Calculated properties

## P42/nmc HfO2 containing 1.56% uncompensated V_O per O site, unstrained Hf32O63 supercell
HSE06 results
remark: not checked against measurements
shortest pseudocubic lattice parameter: 5.055 Å
length of the middle pseudocubic axis: 5.055 Å
max(a_pc, b_pc, c_pc): 5.183 Å

## monoclinic HfO2, space group P21/c, coherent with the (001) plane of the polar phase at +3% biaxial strain, in its own most stable orientation
PBEsol results
remark: not checked against measurements
shortest pseudocubic lattice parameter: 5.075 Å
length of the middle pseudocubic axis: 5.168 Å
max(a_pc, b_pc, c_pc): 5.385 Å

## tetragonal P42/nmc Hf0.75Zr0.25O2 with Sr substituting 6.25% of the cation sites and charge-compensating vacancies on 3.12% of the O sites, stress-free, Hf23Zr7Sr2O62 SQS supercell, one configuration
r2SCAN+rVV10 results
remark: not checked against measurements; the tetragonal cell is distorted, and is tetragonal only on average
shortest pseudocubic lattice parameter: 5.108 Å
length of the middle pseudocubic axis: 5.112 Å
max(a_pc, b_pc, c_pc): 5.154 Å

## monoclinic (P21/c) Hf0.5Zr0.5O2 with Y on 6.25% of the cation sites and compensating vacancies on 1.56% of the O sites, clamped to the polar phase's (001) plane at -1% biaxial strain, in its own lowest orientation, one quasi-random Hf15Zr15Y2O63 cell
r2SCAN results
remark: not checked against measurements
shortest pseudocubic lattice parameter: 5.016 Å
length of the middle pseudocubic axis: 5.225 Å
max(a_pc, b_pc, c_pc): 5.367 Å

## Ga-doped antipolar orthorhombic Pbca Hf0.5Zr0.5O2 with 6.25% Ga on the cation sites and 1.56% charge-compensating O vacancies on the O sites, Hf15Zr15Ga2O63 SQS supercell, one configuration, matched to the polar phase's (001) plane at +3% biaxial strain, own lowest-energy orientation
r2SCAN+rVV10 results
remark: not checked against measurements
shortest pseudocubic lattice parameter: 4.883 Å
length of the middle pseudocubic axis: 5.178 Å
max(a_pc, b_pc, c_pc): 5.401 Å

## tetragonal (P42/nmc) HfO2 with Ba on 9.38% of the cation sites and compensating vacancies on 4.69% of the O sites, stress-free, one quasi-random Hf29Ba3O61 cell
PBEsol results
remark: not checked against measurements; the tetragonal cell is distorted, and is tetragonal only on average
shortest pseudocubic lattice parameter: 5.134 Å
length of the middle pseudocubic axis: 5.147 Å
max(a_pc, b_pc, c_pc): 5.170 Å

## polar orthorhombic (Pca21) ZrO2 with Ti on 6.25% of the cation sites, Zr30Ti2O64 SQS supercell, one configuration, matched to the polar phase's (001) plane at -2% biaxial strain, own lowest-energy orientation
r2SCAN+rVV10 results
remark: not checked against measurements
shortest pseudocubic lattice parameter: 4.940 Å
length of the middle pseudocubic axis: 5.159 Å
max(a_pc, b_pc, c_pc): 5.280 Å

## tetragonal P42/nmc Hf0.5Zr0.5O2 with Be substituting 3.12% of the cation sites and charge-compensating vacancies on 1.56% of the O sites, Zr16Hf15BeO63 SQS supercell, one configuration, matched to the polar phase's (001) plane at 0% biaxial strain, own lowest-energy orientation
r2SCAN+rVV10 results
remark: not checked against measurements; the tetragonal cell is distorted, and is tetragonal only on average
shortest pseudocubic lattice parameter: 5.038 Å
length of the middle pseudocubic axis: 5.067 Å
max(a_pc, b_pc, c_pc): 5.244 Å

## Hf0.5Zr0.5O2 in the tetragonal P42/nmc phase with 6.25% cerium substitution on the cation sublattice, Hf15Zr15Ce2O64 SQS supercell, one configuration, matched to the polar phase's (001) plane at -2% biaxial strain, own lowest-energy orientation
r2SCAN results
remark: not checked against measurements
shortest pseudocubic lattice parameter: 4.977 Å
length of the middle pseudocubic axis: 5.145 Å
max(a_pc, b_pc, c_pc): 5.180 Å

## Sc:ZrO2, monoclinic P21/c, with Sc on 6.25% of cation sites, compensating V_O on 1.56% and uncompensated V_O on 3.12% of O sites, stress-free, Zr30Sc2O61 SQS supercell, one configuration
LDA results
remark: not checked against measurements
shortest pseudocubic lattice parameter: 5.091 Å
length of the middle pseudocubic axis: 5.156 Å
max(a_pc, b_pc, c_pc): 5.240 Å

## P21/c monoclinic phase of HfO2 with Sr dopants at 3.12% of cation sites and charge-neutralizing O vacancies at 1.56% of sites, Hf31SrO63 SQS supercell, one configuration, matched to the polar phase's (001) plane at +1% biaxial strain, own lowest-energy orientation
PBEsol results
remark: not checked against measurements
shortest pseudocubic lattice parameter: 5.073 Å
length of the middle pseudocubic axis: 5.237 Å
max(a_pc, b_pc, c_pc): 5.292 Å

## Si-substituted ZrO2 (monoclinic, P21/c) with a Si cation fraction of 6.25%, Zr30Si2O64 SQS supercell, one configuration, matched to the polar phase's (001) plane at -2% biaxial strain, own lowest-energy orientation
PBEsol results
remark: not checked against measurements; the monoclinic phase is strongly distorted
shortest pseudocubic lattice parameter: 4.938 Å
length of the middle pseudocubic axis: 5.184 Å
max(a_pc, b_pc, c_pc): 5.425 Å

## tetragonal P42/nmc Hf0.5Zr0.5O2 with La and Nb substituting 12.5% and 12.5% of the cations, respectively, stress-free, Hf12Zr12La4Nb4O64 SQS supercell, one configuration
HSE06 results
remark: not checked against measurements; the tetragonal cell is distorted, and is tetragonal only on average
shortest pseudocubic lattice parameter: 5.146 Å
length of the middle pseudocubic axis: 5.159 Å
max(a_pc, b_pc, c_pc): 5.293 Å

## P21/c monoclinic phase of HfO2 with Pr dopants at 6.25% of cation sites and charge-neutralizing O vacancies at 1.56% of sites, stress-free, Hf30Pr2O63 SQS supercell, one configuration
HSE06 results
remark: not checked against measurements
shortest pseudocubic lattice parameter: 5.154 Å
length of the middle pseudocubic axis: 5.212 Å
max(a_pc, b_pc, c_pc): 5.324 Å

## Er-doped antipolar orthorhombic Pbca HfO2 with 6.25% Er on the cation sites and 1.56% charge-compensating O vacancies on the O sites, stress-free, Hf30Er2O63 SQS supercell, one configuration
LDA results
remark: not checked against measurements
shortest pseudocubic lattice parameter: 4.978 Å
length of the middle pseudocubic axis: 5.019 Å
max(a_pc, b_pc, c_pc): 5.188 Å

## antipolar orthorhombic (Pbca) ZrO2 with La on 12.5% of the cation sites and compensating vacancies on 3.12% of the O sites, with the dopants filling adjacent cation planes in turn, normal to the polar phase's b axis, unstrained Zr28La4O62 supercell
PBEsol results
remark: not checked against measurements
shortest pseudocubic lattice parameter: 5.112 Å
length of the middle pseudocubic axis: 5.151 Å
max(a_pc, b_pc, c_pc): 5.279 Å

## P21/c monoclinic phase of Hf0.5Zr0.5O2 with Gd dopants at 12.5% of cation sites and charge-neutralizing O vacancies at 3.12% of sites, Hf14Zr14Gd4O62 SQS supercell, one configuration, matched to the polar phase's (001) plane at +2% biaxial strain, own lowest-energy orientation
r2SCAN results
remark: not checked against measurements
shortest pseudocubic lattice parameter: 5.191 Å
length of the middle pseudocubic axis: 5.200 Å
max(a_pc, b_pc, c_pc): 5.391 Å

## Y,Ta co-doped antipolar orthorhombic Pbca ZrO2 with 6.25% Y and 6.25% Ta on the cation sites, Zr28Y2Ta2O64 SQS supercell, one configuration, matched to the polar phase's (001) plane at 0% biaxial strain, own lowest-energy orientation
LDA results
remark: not checked against measurements
shortest pseudocubic lattice parameter: 4.998 Å
length of the middle pseudocubic axis: 5.024 Å
max(a_pc, b_pc, c_pc): 5.216 Å

## Mg-doped antipolar orthorhombic Pbca HfO2 with 3.12% Mg on the cation sites and 1.56% charge-compensating O vacancies on the O sites, Hf31MgO63 SQS supercell, one configuration, matched to the polar phase's (001) plane at -1% biaxial strain, own lowest-energy orientation
PBEsol results
remark: not checked against measurements
shortest pseudocubic lattice parameter: 4.965 Å
length of the middle pseudocubic axis: 5.081 Å
max(a_pc, b_pc, c_pc): 5.168 Å

## Al:ZrO2, monoclinic P21/c, with Al on 6.25% of cation sites, compensating V_O on 1.56% and uncompensated V_O on 3.12% of O sites, stress-free, Zr30Al2O61 SQS supercell, one configuration
r2SCAN results
remark: not checked against measurements
shortest pseudocubic lattice parameter: 5.144 Å
length of the middle pseudocubic axis: 5.184 Å
max(a_pc, b_pc, c_pc): 5.311 Å

## monoclinic (P21/c) Hf0.5Zr0.5O2 with Al on 6.25% and Ce on 3.12% of cation sites and compensating vacancies on 1.56% of O sites, stress-free, Zr15Hf14Al2CeO63 SQS supercell, one configuration
r2SCAN results
remark: not checked against measurements
shortest pseudocubic lattice parameter: 5.135 Å
length of the middle pseudocubic axis: 5.180 Å
max(a_pc, b_pc, c_pc): 5.299 Å

## P21/c monoclinic phase of ZrO2 with Be dopants at 3.12% of cation sites and charge-neutralizing O vacancies at 1.56% of sites, Zr31BeO63 SQS supercell, one configuration, matched to the polar phase's (111) plane at +2% biaxial strain, own lowest-energy orientation
LDA results
remark: not checked against measurements
shortest pseudocubic lattice parameter: 4.916 Å
length of the middle pseudocubic axis: 5.077 Å
max(a_pc, b_pc, c_pc): 5.298 Å

## tetragonal (P42/nmc) ZrO2 with La on 6.25% of the cation sites and Ta on 6.25% of the cation sites, clamped to the polar phase's (001) plane at +2% biaxial strain, in its own lowest orientation, one quasi-random Zr28La2Ta2O64 cell
PBEsol results
remark: not checked against measurements; the tetragonal cell is distorted, and is tetragonal only on average
shortest pseudocubic lattice parameter: 5.061 Å
length of the middle pseudocubic axis: 5.188 Å
max(a_pc, b_pc, c_pc): 5.382 Å

## Ge-substituted ZrO2 (monoclinic, P21/c) with a Ge cation fraction of 6.25%, Zr30Ge2O64 SQS supercell, one configuration, matched to the polar phase's (111) plane at -1% biaxial strain, own lowest-energy orientation
r2SCAN results
remark: not checked against measurements; the monoclinic phase is strongly distorted
shortest pseudocubic lattice parameter: 5.079 Å
length of the middle pseudocubic axis: 5.176 Å
max(a_pc, b_pc, c_pc): 5.401 Å

## aluminum–scandium co-doped tetragonal ZrO2 (P42/nmc), on 6.25% and 6.25% of cation sites respectively, with 3.12% of O sites vacant as compensation, stress-free, Zr28Al2Sc2O62 SQS supercell, one configuration
r2SCAN+rVV10 results
remark: not checked against measurements; the tetragonal cell is distorted, and is tetragonal only on average
shortest pseudocubic lattice parameter: 5.076 Å
length of the middle pseudocubic axis: 5.083 Å
max(a_pc, b_pc, c_pc): 5.155 Å

## Al-doped antipolar orthorhombic Pbca Hf0.5Zr0.5O2 with 6.25% Al on the cation sites and 1.56% charge-compensating O vacancies on the O sites, Hf15Zr15Al2O63 SQS supercell, one configuration, matched to the polar phase's (001) plane at +2% biaxial strain, own lowest-energy orientation
LDA results
remark: not checked against measurements
shortest pseudocubic lattice parameter: 4.874 Å
length of the middle pseudocubic axis: 5.077 Å
max(a_pc, b_pc, c_pc): 5.282 Å

## antipolar ZrO2 (orthorhombic, Pbca, No. 61) with site occupancies of 12.5% Al (cation) and 6.25% F (anion), stress-free, Zr28Al4O60F4 SQS supercell, one configuration
LDA results
remark: not checked against measurements
shortest pseudocubic lattice parameter: 4.977 Å
length of the middle pseudocubic axis: 5.012 Å
max(a_pc, b_pc, c_pc): 5.185 Å

## m-phase ZrO2 (P21/c), uncompensated V_O site fraction 3.12%, unstrained Zr32O62 supercell
HSE06 results
remark: not checked against measurements
shortest pseudocubic lattice parameter: 5.147 Å
length of the middle pseudocubic axis: 5.195 Å
max(a_pc, b_pc, c_pc): 5.315 Å

## ZrO2 in the tetragonal P42/nmc phase with 6.25% cerium substitution on the cation sublattice, Zr30Ce2O64 SQS supercell, one configuration, matched to the polar phase's (111) plane at 0% biaxial strain, own lowest-energy orientation
PBEsol results
remark: not checked against measurements
shortest pseudocubic lattice parameter: 5.090 Å
length of the middle pseudocubic axis: 5.095 Å
max(a_pc, b_pc, c_pc): 5.207 Å

## m-phase ZrO2 (P21/c), uncompensated V_O site fraction 1.56%, sharing the in-plane lattice of the polar phase's (001) film at -2% biaxial strain, in the orientation where its own energy is lowest, Zr32O63 computational cell
r2SCAN results
remark: not checked against measurements
shortest pseudocubic lattice parameter: 4.971 Å
length of the middle pseudocubic axis: 5.178 Å
max(a_pc, b_pc, c_pc): 5.388 Å

## strontium-doped ZrO2 in the polar Pca2_1 phase, Sr on 3.12% of cation sites with compensating V_O on 1.56% of O sites, Zr31SrO63 SQS supercell, one configuration, matched to the polar phase's (111) plane at +1% biaxial strain, own lowest-energy orientation
r2SCAN results
remark: not checked against measurements
shortest pseudocubic lattice parameter: 5.097 Å
length of the middle pseudocubic axis: 5.136 Å
max(a_pc, b_pc, c_pc): 5.320 Å

## antipolar orthorhombic (Pbca) ZrO2 where Ge occupies 6.25% of the cation sites and uncompensated vacancies occupy 1.56% of the O sites, stress-free, Zr30Ge2O63 SQS supercell, one configuration
LDA results
remark: not checked against measurements
shortest pseudocubic lattice parameter: 4.983 Å
length of the middle pseudocubic axis: 5.034 Å
max(a_pc, b_pc, c_pc): 5.198 Å